Within r2SCAN+rVV10//rev-vdW-DF2, the dissociation of adsorbed C2 into 2 C adatoms on Al/Ir-terminated IrAl(110) (remark: the same calculation in rev-vdW-DF2 missed its lab check; the surface itself rearranges; only an estimate, as no saddle converged) is found to have an activation energy from the adsorbed reactant of 2.56 eV.
Within PBEsol ΔSCF on r2SCAN+rVV10 geometries, a C atom (in C2H3O2; bonded to 2 O and C) of reacted acetic acid (split into C2H3O2 (on Al) and H (on O)) on pristine (0001) facet of α-phase Al2O3 (coverage = 0.73/nm2) (remark: other products may be lower; less sure, as electrons probably drifted into a level that the hole pulls down) is found to have a C 1s core-electron binding energy (CEBE) from the adsorbate-free substrate's vacuum level on a scale anchored to one measured line of 293.86 eV.
the gas-phase dissociative electron attachment e⁻ + GaMe2(SiCl3) → GaMe2 + SiCl3⁻ was studied in ωB97M-V//ωB97X-D3(BJ) (remark: not checked against measurements), where its thermodynamic threshold energy at 0 K equals 0.12 eV.
Within r2SCAN, one extra H2O molecule (intact or dissociated into two OH groups) in amorphous In-Ga-Zn-O (In:Ga:Zn = 5:1:6) (at a site beside a void where it rests at charge 0 as two hydroxyls, with O bonded to Zn at 2.06 Å, In at 2.23 Å, In at 2.42 Å, and O bonded to Zn at 1.93 Å, Zn at 1.98 Å, Zn at 2.13 Å, Fermi level at the conduction band minimum, against water vapour) (remark: a learned potential made the glass; not checked against measurements, and a related check on crystals missed; without dispersion; one site in one model) is found to have a formation energy in charge state 0 of -1.73 eV.
the gas-phase oxygen transfer Ru(C2H5)Cp(CO) + N2O → RuO(C2H5)Cp(CO) + N2 was studied in PW6B95-D3(BJ)//ωB97X-D3(BJ) (remark: the same calculation in ωB97M-V missed its lab check on transition metals' reaction enthalpies), where its ΔH of reaction at 298 K equals -80.3 kJ/mol.
the aqueous cleavage of the Si-O bond of Si(OSiH3)(OH)2-OSiH3 (a cluster model of SiO2) by water (helped by NH4⁺) (plus 3 explicit H2O, etchant conc. 1 M, proceeding associatively) was studied in ωB97M-V/SMD//B3LYP-D4 (remark: this method missed its lab check; in ωB97M-V/SMD it lies below a neighboring minimum, so is no barrier from that side), where its Gibbs free energy of the first transition state (Si-O bond formation) relative to the separated reactants at 25 °C equals 64.6 kJ/mol and its free energy of the H-transfer transition state TS3 relative to the isolated reactants at 25 °C equals 81.8 kJ/mol.
An O atom (bonded to 3 In; 3.72 Å from the defect) at interstitial H (charge +1; as a hydroxyl; nearest metals Ga at 2.4 Å, In at 2.7 Å, In at 2.7 Å, Ga at 2.9 Å and Ga at 3.1 Å) in amorphous multicomponent oxide with In, Ga and Zn cations in a mole ratio of 4:1:1 was studied in HSE06 on r2SCAN geometries (remark: such values missed their lab check; a learned potential made the glass; the sign means little, as η is near 1), where its ¹⁷O quadrupole coupling C_Q (eQV_zz/h) equals -5.14 MHz.
Within HSE06 on r2SCAN geometries, a single Li interstitial in a-C:H with 36% H content (EF = Eg/2 above the VBM) (remark: not checked against measurements; the glass is a bond-switching model; no lower charge was tried) is found to have a minimum-energy charge state q of 1 e.
Within scalar-relativistic r2SCAN, a single gas-phase pair of neutral Ne and Y atoms (most stable electronic state found, plus sign indicates excess positive charge on the Y side) is found to have a μ at 3 Å separation of -0.82 D and a μ at 3.25 Å separation of -0.57 D.
Within PBEsol ΔSCF on r2SCAN+rVV10 geometries, an O atom (in C6H18N3O3Zr; bonded to H and O; accepting an H bond from O, donating an H bond to O) of the adsorbed product of the step O-Zr(NMe2)3* + O3 → O-Zr(NMe2)2(NMeCH2-OOOH)* (earlier: Zr(NMe2)4 binds at O-H and loses NMe2 as HNMe2) on hydroxylated m-ZrO2(-111) slab with 4.5 bridge-bonded OH per nm² of surface (coverage = 0.75/nm2) (remark: its lab check passed, but had no case like this; the product may have lower forms; less sure, as electrons probably drifted into a level that the hole pulls down) is found to have an O 1s core-electron binding energy (CEBE) from the adsorbate-free substrate's vacuum level on a scale anchored to one measured line of 538.71 eV and an O 1s binding energy shift relative to the substrate peak of 3.89 eV.
decomposition of surface-bound Ni(CH2CHCH2) to Ni* and CH2CHCH2* on Si-terminated NiSi2 (111) was studied in optB88-vdW//rev-vdW-DF2 (remark: the same calculation in rev-vdW-DF2 missed its lab check; the saddle is mainly another motion than the bond's breaking), where its activation energy from the adsorbed reactant equals 0.82 eV.
A vacancy of Ge in rutile GeO2 [P42/mnm] (charge -2, spin 1, about Ci symmetry, nucleus: O with 2 Ge at 1.90 Å, with the most spin, mean of 2 alike) was studied in PBEsol on HSE06 geometries, where its ¹⁷O A_iso equals -11.8 MHz, its A_dip(¹⁷O) (A∥ = A_iso + 2A_dip) equals -45.7 MHz and its spin-up minus spin-down electron count in the atom's Voronoi cell equals 0.613 electrons.
Within r2SCAN+rVV10, the reaction N-H* + Hf(NEt2)4 → N-Hf(NEt2)3* + HNEt2 (first ligand exchange) on β-Si3N4(0001) with mixed NH2 (6.0 per nm²) and NH (6.0 per nm²) termination (periodic surface cell, 1.50 nm²) (remark: not checked against measurements) is found to have an adsorption energy of the reactant before it reacts (negative values mean binding) of -0.99 eV, a ΔE_rxn from the separated reactants to the separated products of -0.57 eV, an overall reaction energy at the best site found, separated reactants to separated products of -0.68 eV and a pre-desorption reaction energy, from separated reactants to adsorbed products of -0.01 eV.
Within r2SCAN with HSE06 band edges, a Fe_B center in c-BN (remark: such peaks were too low in GaN; this method missed its lab check on levels) is found to have a vertical emission energy for radiative hole capture by the -1 state of 3.18 eV.
gaseous AlCl(NCO) (name: chloro(isocyanato)aluminium) was studied in binary-encounter-Bethe (BEB) theory on Hartree-Fock orbitals with an ωB97M-V threshold (remark: not checked against measurements), where its total ionization cross section at an incident electron energy of 10 eV equals 0.190 Å², its total ionization cross section at an incident electron energy of 12 eV equals 0.454 Å², its total ionization cross section at an incident electron energy of 15 eV equals 1.41 Å², its total ionization cross section at an incident electron energy of 20 eV equals 3.47 Å², its total ionization cross section at an incident electron energy of 30 eV equals 6.55 Å² and its total ionization cross section at an incident electron energy of 50 eV equals 9.11 Å².
gaseous CuC8H17N2 in the saturated vapor over solid Cu2(iPr-amd)2 (molecular crystal, space group C2/c, 4 formula units per primitive cell) was studied in PBE0-D4//rev-vdW-DF2 (remark: the same calculation in rev-vdW-DF2 missed its lab check on differences between like compounds; melting and decomposition are ignored; this method overstates metal-organics' vapor pressures, on average over tenfold; a very soft mode may overstate the entropy and pressure), where its equilibrium mole fraction at the temperature corresponding to a vapor pressure of 1 mmHg equals 1.3e-19.
The reaction Si-H* + HfCp(OMe)3 → Si-Hf(C5H5)(OMe)2* + MeOH (HfCp(OMe)3 = (cyclopentadienyl)trimethoxohafnium) on Si(100) (2×1) reconstructed surface with every dimer atom capped by one H (simulation cell cross-section 1.18 nm²) was studied in ωB97M-V//r2SCAN+rVV10 (remark: not checked against measurements), where its reaction energy from the separated reactants to the adsorbed products equals 0.06 eV, its ΔE_rxn (separated reactants → separated products) equals 0.47 eV and its E_des of the gaseous product equals 0.41 eV.
The V_C-P_Si complex in 4H-CSi (4H polytype, charge 0, spin 1/2, on the quasi-cubic site of C and the quasi-cubic site of Si, about Cs symmetry, nucleus: C with 4 Si at 1.87 to 1.89 Å, 1.89 Å from the atom with the most spin, mean of 2 alike) was studied in HSE06, where its isotropic HFCC for ¹³C equals 19.5 MHz, its dipolar part of the ¹³C hyperfine interaction, (A∥ − A_iso)/2 equals 3.60 MHz, its spin-up minus spin-down electron count in the atom's Voronoi cell equals 0.039 electrons, its s-orbital spin population in the atom's PAW sphere equals 0.003 electrons and its integrated p spin density inside the atomic PAW sphere equals 0.015 electrons.
Within PBEsol on rescaled r2SCAN geometries, a freestanding 1.48 nm thick membrane with (100) surface orientation, made of NTi [Fm-3m, no. 225] (d = 7 ML, current parallel to [011], T = 300 K) (remark: not checked against measurements) is found to have a ballistic Landauer conductance per unit width at μ − EF = -0.2 eV of 21.5 G₀/nm, a ballistic Landauer conductance per unit width at μ − EF = -0.1 eV of 22.9 G₀/nm, a ballistic Landauer conductance per unit width at μ − EF = +0.1 eV of 25.7 G₀/nm and a ballistic Landauer conductance per unit width at μ − EF = +0.2 eV of 27.4 G₀/nm.
Within ωB97M-V//ωB97X-D3(BJ), the gas-phase dissociation CuCl(CNMe)⁻ → CuCl⁻ + CNMe (CNMe: methyl isocyanide) (remark: not checked against measurements) is found to have a dissociation energy (T = 0 K) of 1.32 eV.
Within RPBE on r2SCAN geometries, Al solute in Zr [P63/mmc, no. 194] (remark: the same calculation in r2SCAN missed its lab check on differences between solutes) is found to have an activation energy for vacancy-mediated diffusion at equilibrium, referenced to the most stable site of 3.08 eV.
the gas-phase reaction Te(NiPr2)2 → Te(NHiPr)(NiPr2) + propene was studied in CCSD(T)//PBE0-D3(BJ) (remark: not checked against measurements), where its HTS − H_reactants at 298 K, single step equals 258.2 kJ/mol.
polar orthorhombic (Pca21) HfO2 with uncompensated vacancies on 3.12% of the O sites ((001) film at 0% biaxial strain, Hf32O62 cell, single domain, axis 1 the long one and 3 along the polarization as counted from fluorite) was studied in PBEsol (remark: not checked against measurements), where its C44 equals 90 GPa, its C55 equals 92 GPa and its C66 equals 133 GPa.
gaseous Mo(MeCp)(CO)⁻ (triplet, anion of: carbonyl(methylcyclopentadienyl)molybdenum) was studied in B2GP-PLYP-D3(BJ)//ωB97X-D3(BJ) (remark: a ground state's spin is unsure; spin-contaminated; an electronic state is unsure), where its change in electronic energy from triplet to quintet equals 0.04 eV.
Within PBE0-D3(BJ)/SMD//B3LYP-D4, the aqueous cleavage of the Si-O bond of Si(OH)F2-OSiH3 (a cluster model of SiO2) by H3PO4 (3 further explicit waters, etchant at 1 mol/L, associative path) (remark: this method missed its lab check; in ωB97M-V/SMD it lies below a neighboring minimum, so is no barrier from that side) is found to have a Gibbs free energy change from the isolated reactants to the second transition state (hydrogen transfer) at 25 °C of 41.7 kJ/mol.
Within PBEsol on rescaled r2SCAN geometries, the bound vacancy–argon pair in Mo [Im-3m, no. 229] (Ar coordinated by 14 Mo) (remark: not checked against measurements) is found to have a vacancy trapping energy of interstitial argon neglecting zero-point energy (positive when trapping is favorable) of 7.41 eV and a zero-point-corrected vacancy binding energy E_bind of interstitial Ar (ZPE from r2SCAN, positive when binding is favorable) of 7.46 eV.
Within LAK with a full core hole on r2SCAN geometries, an O atom (neighbours In at 2.06 Å (which has 4 O), In at 2.09 Å (6 O), Ga at 2.18 Å (5 O), In at 2.22 Å (5 O)) in a-In-Ga-O (cation ratio In:Ga = 3:1) (defect-free, melt-quenched sample 2, broadened by 1 eV, energy scale aligned to the experimental peak of ZnO) (remark: such values missed their lab check; a learned potential made the glass) is found to have an O K-edge absorption onset at a cross section of 0.25 Mb of 531.64 eV, an O K-edge absorption centroid position in the 528–548 eV window of 538.30 eV, an energy of the 1st of 3 peaks in the oxygen K-edge X-ray absorption spectrum of 533.4 eV, an O K-edge photoabsorption peak location (no. 2 of 3) of 537.2 eV and an energy of the 3rd of 3 absorption maxima at the oxygen K edge of 540.5 eV.
Within ωB97X-D3(BJ), gaseous Mn(CO)2⁻ (triplet, anion of: dicarbonylmanganese) (remark: a ground state's spin is unsure) is found to have a Mn–C interatomic distance (central atom to ligand) of 1.868 Å and a θ(C–Mn–C) of 180 °.
Within ωB97M-V/C-PCM//B3LYP-D4 with no outer waters, [Y(H2O)8]^3+ + H3SiO4^- <=> [Y(H3SiO4)(H2O)7]^2+ + H2O (aqueous) (ligand, in any protonation state: silicate) (remark: the same calculation in ωB97M-V/SMD missed its lab check) is found to have a log10 of the complex formation constant at 25 °C of 21.9.
Within PBEsol, the solute Ag on the (111) surface of Cu [Fm-3m] (unreconstructed, with the B step (close-packed, with a triangular microfacet), on the vicinal (332) surface with terraces 11.7 Å wide, one Ag per 7.6 Å of step, with Ag as an adatom on the terrace, in an hcp hollow) (remark: converged only to about 0.04 eV) is found to have a WF shift vs. the pristine surface of -0.37 eV.
An O atom (bonded to 2 Ga and 1 Zn at 1.82 to 2.02 Å) in amorphous multicomponent oxide with In, Ga and Zn cations in a mole ratio of 1:2:1 (sample 3, generated by quenching, no defect introduced) was studied in r2SCAN with semicore states (remark: such values missed their lab check; a learned potential made the glass), where its ¹⁷O quadrupole coupling C_Q (eQV_zz/h) equals 4.86 MHz.
Within HSE06 (partly with r2SCAN force constants) + T-matrix and Boltzmann transport, interstitial Cl in wurtzite AlN [P63mc] (charge +1, no free-carrier scattering, 1e20 defects/cm³, averaged over directions) (remark: the same calculation in r2SCAN missed its lab check on dopants that give free carriers; the defect's scattering is probably a little low) is found to have a κL reduction at room temperature of 62 % and a 300 K thermal resistivity rise due to defects of 4.7 m K/kW.